Calculated properties

According to DFT (r2SCAN), an interstitial Br atom in cubic V$_8$C$_7$ (P4$_3$32) has a binding energy of one added Br atom of -4.37 eV, a volume that one added Br atom takes up of 17.0 Å³ and a change of the cell's net moment with one Br atom added of 0.00 μB.
At the DFT (r2SCAN) level, an interstitial Br atom in monoclinic Ca$_4$Ni$_3$(CN)$_2$C (C2/m) (remark: for that concentration alone) shows a binding energy of one added Br atom of 0.67 eV.
At the r2SCAN+rVV10 level, an interstitial Br atom in cubic ordered ZnTe$_{0.75}$Se$_{0.25}$ (P$\bar{4}$3m) shows a binding energy of one added Br atom of -1.87 eV, a volume that one added Br atom takes up of 32.8 Å³ and a change of the cell's net moment with one Br atom added of 1 μB.
At the DFT (r2SCAN) level, interstitial Br in SrPr4Sn15 (P4/mmm) (remark: with one Sn atom pushed out of its site, with the framework broken) shows a binding energy of one added Br atom of 0.79 eV.
At the DFT (r2SCAN) level, an interstitial Br atom in orthorhombic LaNi$_2$ZnAl$_4$ (Immm) shows a binding energy of one added Br atom of -1.84 eV, a volume that one added Br atom takes up of 34.3 Å³ and a change of the cell's net moment with one Br atom added of 0.00 μB.
At the DFT (r2SCAN) level, an interstitial Br atom in monoclinic HfZr$_4$N (C2/c) shows a binding energy of one added Br atom of -0.06 eV, a volume that one added Br atom takes up of 22.5 Å³ and a change of the cell's net moment with one Br atom added of 0.00 μB.
According to DFT (r2SCAN), interstitial Br in ε-Cu3Sn (Pmmn) (remark: with the framework broken) has a binding energy of one added Br atom of -3.10 eV.
At the DFT (r2SCAN) level, interstitial Br in Hf4N3 (R3m) (remark: with the framework broken) shows a binding energy of one added Br atom of -2.84 eV.
At the DFT (r2SCAN) level, an interstitial Br atom in cubic V$_2$SiO$_7$ (Pa$\bar{3}$) shows a binding energy of one added Br atom of -2.88 eV, a volume that one added Br atom takes up of 1.2 Å³ and a change of the cell's net moment with one Br atom added of 1 μB.
At the DFT (r2SCAN) level, an interstitial Br atom in monoclinic Hf$_4$CO (P2$_1$/c) shows a binding energy of one added Br atom of -2.49 eV, a volume that one added Br atom takes up of 17.7 Å³ and a change of the cell's net moment with one Br atom added of 0.00 μB.
According to r2SCAN+rVV10, an interstitial Br atom in trigonal ordered ZnTe$_{0.8}$Se$_{0.2}$ (P3m1) (remark: may include the filling of a band, with the framework broken) has a binding energy of one added Br atom of -1.63 eV.
At the DFT (r2SCAN) level, an interstitial Br atom in monoclinic Gd$_2$W$_4$O$_{15}$ (P2$_1$/c) shows a binding energy of one added Br atom of -1.64 eV, a volume that one added Br atom takes up of 9.4 Å³ and a change of the cell's net moment with one Br atom added of 1 μB.
According to DFT (r2SCAN), an interstitial Br atom in tetragonal Cs$_2$K$_2$TeO$_5$ (P4$_2$/mnm) (remark: may include the filling of a band) has a binding energy of one added Br atom of -0.42 eV.
According to DFT (r2SCAN), an interstitial Br atom in cubic perovskite SrTaO$_3$ (Pm$\bar{3}$m) (remark: with the framework broken) has a binding energy of one added Br atom of -2.41 eV.
At the DFT (r2SCAN) level, interstitial Br in scheelite-type YVO4 (I41/a) (remark: with the framework broken) shows a binding energy of one added Br atom of -5.74 eV.
At the DFT (r2SCAN) level, interstitial Br in α-NbO2 (I41/a) (remark: with one O atom pushed out of its site, with the framework broken) shows a binding energy of one added Br atom of -4.03 eV.
At the DFT (r2SCAN) level, an interstitial Br atom in hexagonal TaNi$_6$Al (P6$_3$/mmc) (remark: with the framework broken) shows a binding energy of one added Br atom of -7.15 eV.
According to DFT (r2SCAN), interstitial Br in Hf5CN4 (R-3m) (remark: with one N atom pushed out of its site, with the framework broken) has a binding energy of one added Br atom of -8.97 eV.
According to DFT (r2SCAN), an interstitial Br atom in tetragonal Ti$_8$GaC$_4$ (I4/m) (remark: with the framework broken) has a binding energy of one added Br atom of -1.33 eV.
At the DFT (r2SCAN) level, an interstitial Br atom in A15 Nb$_3$Si (remark: with the framework broken) shows a binding energy of one added Br atom of -4.12 eV.
At the DFT (r2SCAN) level, an interstitial Br atom in orthorhombic Lu$_2$ZrO$_5$ (Cmcm) shows a binding energy of one added Br atom of -2.04 eV, a volume that one added Br atom takes up of 4.7 Å³ and a change of the cell's net moment with one Br atom added of 1 μB.
According to DFT (r2SCAN), an interstitial Br atom in hexagonal AlHf$_4$N$_3$ (P6$_3$/mmc) has a binding energy of one added Br atom of -2.78 eV, a volume that one added Br atom takes up of 19.2 Å³ and a change of the cell's net moment with one Br atom added of 0.00 μB.